| Crystal | Space group | Theory | Remark | Effective mass of electrons [mₑ] |
|---|---|---|---|---|
| Ba2Ca4P2SbAs | I4mm | GGA-PBEsol | - | 0.51 |
| NaAsS2 | Cc | LDA | - | 0.40 |
| Sr2TaNO3 | Cmcm | LDA | doubtful | 0.27 |
| TiSiC2 | R3m | r²SCAN | - | 0.74 |
| AgHg2GaS4 | I-42m | r2SCAN+D3(BJ) | - | 0.09 |
| ScLiO2 | P63/mmc | PBEsol+U | - | 0.57 |
| HgCd3SeTe3 | R3m | HSE | - | 0.06 |
| LiAg3TiSe4 | P-43m | TM | - | 1.66 |
| MgSn2ZnSe4 | P-42m | HSE | - | 0.29 |
| Li2InScSe3S | P1 | r²SCAN | - | 0.80 |
| NaLa2TaS4O2 | P1 | GGA-PBEsol | doubtful | 0.73 |
| CaBr2Cl2 | P-1 | r²SCAN | doubtful | 1.21 |
| strontium orthosilicate | I4/mmm | LAK | - | 0.55 |
| Au3VTe4 | P-43m | GGA-PBEsol | doubtful | 1.33 |
| Mg2Hg4Te5Se | Cm | r²SCAN | - | 0.06 |
| IrPO4 | I41md | r²SCAN | - | 0.55 |
| Hf4PtS6Se4 | P3m1 | rVV10 | - | 0.60 |
| Rb3AuI2 | I4/mmm | HSE | - | 0.58 |
| Bi4Se3O4 | Amm2 | mBJ | - | 0.52 |
| Cd6ZnS2Se5 | R3m | LDA | - | 0.06 |
| K2SrSnS4 | I-42m | WC | - | 0.37 |
| Ba3MgO4 | Pm-3m | r2SCAN+D4 | - | 0.30 |
| Ga5P3As2 | Cm | AK13 | doubtful | 0.26 |
| SrYAuSTe2 | Cmcm | GGA-PBEsol | doubtful | 0.65 |